DFT (r2SCAN) predicts that V$_{2}$CrIr$_{5}$ (Pbam, No. 55) has a formation enthalpy of -0.47 eV atom⁻¹. hybrid DFT (HSE06) gives Hf$_{2}$ON$_{2}$ (P1, No. 1) a calculated VBM–CBM gap of 3.17 eV. DFT (r2SCAN) predicts that Sr$_{2}$Pd$_{3}$In (P6$_{3}$/mmc, No. 194) has an unsigned quadrupole coupling constant (QCC) of Pd of 141 MHz, a highest Pd NQR frequency of 42.0 MHz, a principal EFG component V$_{zz}$ at the In site of -7.03 ×10²¹ V/m², an electric field gradient asymmetry η at the indium nucleus of 0.00, an unsigned quadrupole coupling constant (QCC) of In of 131 MHz and a highest In NQR frequency of 21.9 MHz. DFT (r2SCAN) predicts that Sr$_{3}$Pd$_{7}$Zn$_{2}$ (R$\bar{3}$m, No. 166) has a principal EFG component V$_{zz}$ at the Zn site of -7.35 ×10²¹ V/m², an electric field gradient asymmetry η at the zinc nucleus of 0.00, an unsigned quadrupole coupling constant (QCC) of Zn of 21.7 MHz and a highest Zn NQR frequency of 6.51 MHz. DFT (r2SCAN) predicts that Zn$_{2}$GeS$_{4}$ (I$\bar{4}$2m, No. 121) has a conduction-band effective mass of 0.43 mₑ. r2SCAN+rVV10 predicts that InNpI4 (C2/c) has a number of 5s electrons per indium atom in filled states of 2.0, an occupied In 5s band center relative to the valence band maximum of -3.00 eV, a number of 5p electrons per indium atom in filled states of 1.0, a number of 6d electrons per neptunium atom in filled states of 1.9, a number of 5f electrons per neptunium atom in filled states of 4.2 and an occupied Np 5f band center relative to the valence band maximum of -0.71 eV. r2SCAN+U gives Ba$_{2}$CuPtO$_{6}$ (P$\bar{3}$m1, No. 164) a real relative permittivity (n² − k²) at 633 nm of 6.0 and an imaginary dielectric function ε$_{2}$(633 nm) of 2.0. r2SCAN+rVV10 predicts that Cs2Sc2US6 (C2/m) has an average atomic basin volume of cesium from Bader analysis of 36.3 Å3, an average atomic basin volume of scandium from Bader analysis of 10.3 Å3, an average atomic basin volume of uranium from Bader analysis of 19.4 Å3 and an average atomic basin volume of sulfur from Bader analysis of 31.6 Å3. r2SCAN+rVV10 gives SrPdBi (Pnma) a small-sphere absorption in water over the 400–700 nm range of 14 μm²/μm³ and a small-sphere absorption in water over the 700–1350 nm range of 12 μm²/μm³. r2SCAN+rVV10 gives C$_{12}$H$_{12}$CdI$_{2}$N$_{2}$ (C2/c, No. 15) an electron effective mass along c of 2.1 mₑ. DFT (r2SCAN) predicts that Cr3MnPt12 (P4/mmm) has a nearest-neighbour Cr–Pt distance of 2.75 Å, a minimum Pt–Pt interatomic distance of 2.75 Å and a nearest-neighbour Mn–Pt distance of 2.76 Å. DFT (r2SCAN) gives La$_{12}$SnSi$_{5}$ (Immm, No. 71) a total magnetic moment per atom of 0.00 μ_B/atom. DFT (r2SCAN) predicts that Ca3NiGe3 (C2/m) has an unscreened Drude plasma energy of 2.92 eV, a minimum principal-axis bare plasma energy ħω_p,min of 2.08 eV, a lowest plasmon excitation energy of 14.09 eV, a solar absorptance α$_{s}$ (opaque) of 55 %, a daylight transmittance of a 10 nm film of 31 % and a width of the hyperbolic region of 0.02 eV. DFT (r2SCAN) predicts that Ti$_{2}$NbMn$_{2}$ (Cmcm, No. 63) has a ħω_p of 3.99 eV, a root-mean-square Fermi velocity of 4.05 ×10⁵ m/s, a resistivity–mean free path product (ρλ) of 13.4 ×10⁻¹⁶ Ω m², a smallest principal plasma frequency of 2.66 eV, a highest plasma frequency ω$_{p}$ in any direction of 4.69 eV and a resistivity scaling figure of merit ρλ for the best axis of 9.09 ×10⁻¹⁶ Ω m². DFT (r2SCAN) predicts that Sr$_{2}$Pt$_{2}$ZnAl (Ibam, No. 72) has a total DOS at the Fermi energy calculated with SOC of 0.42 per eV per atom. hybrid DFT (HSE06) gives Ba$_{3}$Bi$_{2}$MgO$_{9}$ (P$\bar{3}$m1, No. 164) a calculated VBM–CBM gap of 0.70 eV.